[RPBE ΔSCF on r2SCAN+rVV10 geometries] bare CoSi2(111), ending in a Si-Co-Si trilayer, surface Co atom (bonded to 7 Si, and to Cl of the adsorbate; 0.5 Å below the adsorbate-free surface's top heavy atom) beside reacted GeCl4 (split into Cl3Ge (on Co and Si) and Cl (on Co and Si)), coverage 0.91 per nm² (remark: its lab check passed, but had no case like this; its calibration, in a metal, may not carry over; other products may be lower): Co 2p3/2 BE (vs. EF, one-point calibration to experiment) = 778.36 eV
[r2SCAN+rVV10] amorphous SiO2 with a surface OH density of 4.1 nm⁻², band of the antisymmetric Si-O stretch of O bonded to two Si (mixed with the rock of CH3 bonded to N; one mode per cell) at the reacting site after the step O-H* + SiMe3(NMe2) → O-SiMe2(NMe2)* + CH4, 1.5 nm² supercell (remark: one small patch, and a learned potential made the glass; the product may have lower forms): mean bond distance of the stretching bonds = 1.619 Å
[B2GP-PLYP-D3(BJ)//ωB97X-D3(BJ)] gaseous Mg(SH), name: (sulfanyl)magnesium (remark: not checked against measurements): vertical ionisation energy (VIE) = 7.30 eV, adiabatic IP = 7.29 eV, VEA = 1.22 eV, AEA = 1.34 eV, vertical detachment energy of the anion = 1.40 eV
[optB88-vdW//rev-vdW-DF2] the reaction CH3NH* → CH2NH* + H* on Si-terminated IrSi(011) (axes b < a < c) (remark: the same calculation in rev-vdW-DF2 missed its lab check): transition-state energy relative to the adsorbed reactant = 0.86 eV
[DFT-r2SCAN] P at the fcc Ir Σ7 (321)[-111] symmetric tilt GB, 1 solute atom per 0.83 nm² (remark: not checked against measurements): E(solute at its as-cleaved free-surface site) − E(solute on a substitutional site in bulk Ir) = -2.82 eV
[r2SCAN+rVV10] a-HfO2 (6.7 OH/nm²), trichloro(cyclopentadienyl)hafnium adsorbed, 1.19 nm² surface unit cell (remark: not checked against measurements; one patch of a glass that a learned potential made): ΔE_ads for the molecularly adsorbed state (negative = stable) = -2.40 eV
[DFT-PBEsol] β-Si3N4(0001) with 6.0 NH2 and 6.0 NH per nm², band of the N-H stretch of NH bonded to two Si (the lower in wavenumber of 2 such; one mode per cell) at the reacting site after the step N-H* + Hf(OMe)4 → N-Hf(OMe)3* + MeOH, 1.5 nm² cell (remark: such values missed their lab check in r2SCAN+rVV10; the product may have lower forms): band position (harmonic approximation) = 3363 cm^-1
[DFT-PBEsol] WC (P-6m2, No. 187), H randomly substituted for C, 11.8 defects per 100 lattice sites, i.e. 24% of the C sublattice (remark: not fully relaxed): typical nearest-neighbour H–H separation = 2.50 Å, typical separation of H from its nearest C neighbour = 2.60 Å, typical separation of H from its nearest W neighbour = 1.95 Å, typical nearest-neighbour C–C separation = 2.83 Å, typical separation of C from its nearest W neighbour = 2.16 Å, typical nearest-neighbour W–W separation = 2.81 Å
[rev-vdW-DF2] decomposition of surface-bound MoBr2 to surface-bound MoBr and bromine adatom on Mo(110) (remark: the barrier may be too low, as DFT didn't follow the whole path): stretched Mo-Br bond length in the TS geometry (bond breaking) = 3.33 Å, imaginary frequency of the transition state (magnitude, rigid slab) = 60 cm^-1, net adsorbate charge at the transition state from Bader analysis = -0.94 e, ZPE(TS) − ZPE(reactant state) = -0.01 eV
[DFT-HSE06] F-for-O substitution in amorphous In-Ga oxide with 1 In to every 2 Ga, O site originally coordinated by three Ga at 1.90, 1.90 and 1.97 Å and one In at 2.54 Å (remark: a learned potential made the glass; not checked against measurements; one site in one model; includes a lasting rearrangement of the glass): charge-state transition level (+1/-1) under the CBM = -0.98 eV
[r2SCAN-D4/SMD//B3LYP-D4 with 12 explicit outer waters] the aqueous equilibrium [SbF2(OH)(H2O)2] + HF ⇌ [SbF3(H2O)2] + H2O (remark: not checked against measurements, and ωB97M-V/SMD's mean absolute error on binding constants is 1.8 log units; a structure keeps a stray imaginary mode): common logarithm of the reaction equilibrium constant at 25 °C = 2.7
[r2SCAN+rVV10//rev-vdW-DF2] decomposition of surface-bound CH2C(CH)OH to surface-bound CH2C(CH)O and hydrogen adatom on Ru(0001) (remark: not checked against measurements): energy of reaction with all species adsorbed separately = -0.34 eV
[vdW-DF2] aniline adsorbed on clean Ta(110), adsorbed as the whole molecule, 0.81 per square nanometre (remark: the same calculation in r2SCAN+rVV10 missed its lab check): E_ads (negative for stable adsorption) = -1.11 eV
[r2SCAN-D4//ωB97X-D3(BJ)] the gas-phase dissociative electron attachment e⁻ + SnH(OMe) → SnH + OCH3⁻ (remark: not checked against measurements): reaction threshold energy from thermochemistry at 0 K = 1.74 eV
[PBEsol + a Boltzmann size-effect model] Cd3In (Pm-3m), (111) top surface, current along [10-1], single crystal with fully diffuse surfaces (remark: not checked against measurements; its bulk resistivity comes from a calculation that missed its lab check; the lattice has imaginary phonons at 295 K in one or more functionals): resistivity of a 5 nm wide square wire at 295 K = 23.7 uOhm cm, resistivity of a 10 nm wide square wire at 295 K = 15.6 uOhm cm, resistivity of a 20 nm wide square wire at 295 K = 11.6 uOhm cm
[r2SCAN+rVV10] hydroxylated monoclinic ZrO2(-111), with 4.5 bridging OH per nm², reaction C4H9S* + H2O → BuSH + OH* at a full inhibitor layer of butanethiol (bound by BuSH + OH* → C4H9S* + H2O; 3.0 per nm²), 1.33 nm² cell: Bader partial charge on the reacting S atom in the transition-state structure = -0.46 e, Bader partial charge on the reacting O atom in the transition-state structure = -1.24 e, Bader partial charge on the reacting H atom in the transition-state structure = 0.39 e
[r2SCAN-D4/SMD//B3LYP-D4 with no outer waters] aqueous conversion of [Sn(C6H5O7)(H2O)]⁻ (distorted seesaw, singlet, ligand bound by 1 alcohol O and 2 carboxyl O, protonated at carboxyl O) to [Sn(C6H5O7)]⁻ (trigonal pyramidal, singlet, ligand bound by 1 alcohol O and 2 carboxyl O, protonated at carboxyl O), balanced by liquid water; ligand, in any protonation state: citrate (remark: not checked against measurements): standard free energy change ΔG° at 25 °C = -7.8 kJ mol⁻¹
[HSE06+rVV10 on r2SCAN+rVV10 geometries] Ir adatom on freestanding pristine h-BN monolayer, biaxially stretched by 6%, adsorbed state, 72-atom supercell of the sheet: highest occupied level relative to vacuum on the atom side = -5.72 eV, LUMO level, with the atom-side vacuum level as zero = -3.41 eV
[RPBE//r2SCAN+rVV10] clean GaN(000-1)-(2×2) with Ga adatoms, reaction CH4(g) → CH3* + H* (dissociative adsorption; CH3 goes to the Ga adatom and H to the N rest atom) at an adatom and the nearest rest atom (bare Ga and bare N), surface cell area 1.05 nm² (remark: r2SCAN+rVV10 missed its lab check on barriers): forward reaction barrier from the adsorbed state = 1.15 eV, apparent activation energy (TS relative to the separated reactants) = 1.23 eV, ΔE‡_rev = 3.35 eV, overall activation energy, largest rise from any state to a later one = 1.23 eV
[PBEsol on rescaled r2SCAN geometries] TiN (Fm-3m, No. 225), freestanding 1.83 nm thick membrane with (111) surface orientation, made, 15 atomic layers, Ti-terminated on both sides, T = 300 K, transport along [10-1] (remark: not checked against measurements): ballistic conductance per unit width at E − EF = -0.2 eV = 15.6 G₀/nm, ballistic conductance per unit width at E − EF = -0.1 eV = 15.1 G₀/nm, ballistic conductance per unit width at E − EF = +0.1 eV = 16.3 G₀/nm, ballistic conductance per unit width at E − EF = +0.2 eV = 16.6 G₀/nm
[ωB97M-V//ωB97X-D3(BJ)] gaseous Mo(NtBu)F⁻, triplet, anion of: (tert-butylimido)fluoromolybdenum (remark: the singlet is spin-contaminated, so the true gap is probably about twice this): S–T gap E_singlet − E_triplet (without ZPVE) = 0.43 eV
[rev-vdW-DF2] H loss from CHCHCHCH* to give CHCHCCH* and H* on the Si-terminated (10-11) facet of hexagonal-phase MoSi2: stretched C-H bond length in the TS geometry (bond breaking) = 1.62 Å, imaginary frequency of the transition state (magnitude, rigid slab) = 1135 cm^-1, net adsorbate charge at the transition state from Bader analysis = -2.86 e, ZPE(TS) − ZPE(reactant state) = -0.18 eV
[PBE0-D3(BJ)/SMD//B3LYP-D4] Ge–Si bond cleavage in GeH2(OH)-SiH3 (a cluster model of SiGe) by OH⁻ in aqueous solution, 3 additional explicit water molecules, 1 M etchant, associative mechanism (remark: this method missed its lab check; ωB97M-V's barriers for Ge and SiGe are far above those from measured etch rates): largest free energy barrier at 25 °C measured from the reactants or any preceding minimum = 90.6 kJ mol⁻¹, log10 of the reaction rate per bond in 1/s from the Eyring equation at 25 °C with 1 M etchant = -3.1
[rev-vdW-DF2] benzotriazole adsorbed on bare Cu(111), adsorbed as the whole molecule, 1.14 per square nanometre (remark: the same calculation in r2SCAN+rVV10 missed its lab check): E_ads (negative for stable adsorption) = -0.85 eV
[rev-vdW-DF2] Al(CH3)2Cp adsorbed on Al-terminated Al3Ta(110) (remark: some starts fell apart, so it may be short-lived): shortest adsorbate-surface Al-Al bond length = 2.64 Å, shortest Al–Ta bond length between adsorbate and surface = 2.80 Å, shortest C–Al bond length between adsorbate and surface = 2.23 Å, longest Al–C bond in the adsorbed species = 2.21 Å, longest C–C bond in the adsorbed species = 1.45 Å
[r2SCAN ΔSCF] amorphous In-Ga-Zn oxide (In:Ga:Zn = 5:1:6), O atom (neighbours Zn at 1.96 Å (which has 5 O), Zn at 2.05 Å (4 O), In at 2.16 Å (6 O), In at 2.24 Å (5 O)), defect-free, quenched sample 1 (remark: not checked against measurements; a learned potential made the glass): ΔBE(O 1s) relative to the O mean in the defect-free film = -0.19 eV
[rev-vdW-DF2 on r2SCAN+rVV10 geometries] AlN with an amorphous structure, reaction Al-N + NH3 → Al-NH2 + H-N of one molecule with one Al-N bond, one typical reaction site, bond length 1.84 Å, first shell of the attacked Al: 4 N, of the leaving N: 4 Al at 85°, 126° and 129° to the bond (remark: not checked against measurements; a learned potential made the glass; other bonds change too; the search is unsure in glasses with a metal; includes a lasting rearrangement of the glass): ΔE(free molecule + empty glass → pre-reaction complex) = 2.48 eV
[LAK on r2SCAN geometries] glassy In2O3, In atom (bonded to 5 O at 2.07 to 2.30 Å), no defects, quench #3 (remark: such values missed their lab check, which had only other elements; a learned potential made the glass; the sign means little, as η is near 1): ¹¹⁵In nuclear quadrupole coupling constant (C_Q) = -229 MHz
[DFT-HSE06] P42/nmc-phase Hf0.5Zr0.5O2 whose cation sites are 9.38% Cd and whose O sites are 4.69% vacant, the vacancies compensating the dopant, no applied stress, one SQS realization with cell contents Zr15Hf14Cd3O61 (remark: not checked against measurements; the tetragonal cell is distorted, and is tetragonal only on average): calculated band gap (counting any defect levels) = 4.87 eV
[DFT-PBEsol] NdScO3 (Pnma): ε(0) (at 0 K) = 25.2
[r2SCAN+rVV10//rev-vdW-DF2] splitting of chemisorbed SiBr3Cl into adsorbed SiBr2Cl and a bromine adatom on Si-terminated C54-type TiSi2(111) (remark: the same calculation in rev-vdW-DF2 missed its lab check): transition-state energy relative to the adsorbed reactant = 0.50 eV, transition-state energy referenced to the vapor-phase reactant = 0.02 eV
[detailed balance with unit sticking on RPBE//rev-vdW-DF2] atomic F adsorbed on Al-terminated θ-CuAl2(001) (remark: the same calculation in rev-vdW-DF2 missed its lab check on binding energies): lg(k_des/s⁻¹) at T = 200 °C = -41.0, lg(k_des/s⁻¹) at T = 300 °C = -31.4, lg(k_des/s⁻¹) at T = 400 °C = -24.6